First-principles data

| crystal | symmetry | system | functional | remark | result |
|---|---|---|---|---|---|
| silicon (Si) | Fd-3m | calcium interstitial at the 30° Shockley partial, Burgers vector 1/6⟨112⟩, line along ⟨110⟩, glide plane (111), core structure: glide set, with its core atoms paired along the line, one defect per 15.4 Å of line | r²SCAN | this method missed its lab check | binding energy to the dislocation in charge state +2 (positive = attractive) 2.57 eV |
| O diffusion along the Σ5 (001) twist grain boundary in fcc Cu | - | - | RPBE | the same calculation in r2SCAN missed its lab check | oxygen interstitial migration energy in the [310] direction 0.22 eV; oxygen interstitial migration energy in the [-130] direction 0.21 eV |
| ferroelectric orthorhombic hafnium oxide | - | F–Ti complex (F_O–Ti_Hf), charge +2, spin 1/2, on the O site with 3 Hf at a mean 2.10 Å, about C1 symmetry, nucleus: Hf with 7 O at 2.11 to 2.22 Å, 2.16 Å from the atom with the most spin | DD-PBE0 on HSE06 geometries | the electron may be partly the host's own | net unpaired spin inside the atomic Voronoi polyhedron -0.007 electrons |
| OH-terminated α-cristobalite SiO2(101) with 4.9 single Si-OH groups per nm² | - | band of the C-H stretch of CH3 bonded to N (the lower in wavenumber of 2 such; 4 modes per cell) at the reacting site after the step O-SiMe3* + Sn(NMe2)4 → O-Sn(NMe2)3* + SiMe3(NMe2) (earlier: SiMe3(NMe2) binds at O-H and loses NMe2 as HNMe2), 1.6 nm² supercell | r2SCAN+rVV10 | not checked against measurements; the product may have lower forms | IR intensity per cell with the field normal to the surface 130 km/mol |
| non-crystalline In-Zn oxide of metal composition In:Zn = 1:3 | - | H atom (of a hydroxyl; nearest O at 0.974 and 2.13 Å; its O has Zn at 2.07 Å (which has 4 O), In at 2.22 Å (6 O), In at 2.35 Å (6 O)) at interstitial H (charge +1; as a hydroxyl; nearest metals Zn at 2.4 Å, In at 2.5 Å, Zn at 2.5 Å, In at 2.6 Å and Zn at 3.0 Å) | LAK on r2SCAN geometries | such values missed their lab check, which had only other elements; a learned potential made the glass | quadrupolar coupling C_Q(²H) 0.278 MHz; asymmetry η_Q of the quadrupole coupling tensor 0.03 |
| amorphous multicomponent oxide with In, Ga and Zn cations in a mole ratio of 10:1:1 | - | In atom (bonded to 6 O at 2.07 to 2.46 Å) (the higher in coupling of 2 such), no defects, quench #7 | LAK on r2SCAN geometries | such values missed their lab check, which had only other elements; a learned potential made the glass | indium-115 quadrupolar coupling C_Q -260 MHz |
| gas-phase formation of GaH3 and C2H6 from GaH2(C2H5) and H2 by protonolysis | - | - | PBE0-D3(BJ)//ωB97X-D3(BJ) | - | Δ_rH(298 K) -30.4 kJ mol⁻¹ |
| non-crystalline Ga-Zn oxide of metal composition Ga:Zn = 5:1 | - | O atom (neighbours Ga at 1.81 Å (which has 4 O), Ga at 1.82 Å (4 O), Zn at 2.09 Å (4 O)), defect-free, melt-quenched sample 8, broadened by 1 eV, energy scale aligned to the experimental peak of ZnO | r2SCAN with half a core hole | not checked against measurements; a learned potential made the glass | peak absorption cross section at the oxygen K edge (1st peak out of 3) 1.05 Mb; O K-edge XAS peak cross-section (peak 2 of 3) 0.93 Mb; oxygen K-edge X-ray absorption cross section at peak 3 of 3 0.77 Mb |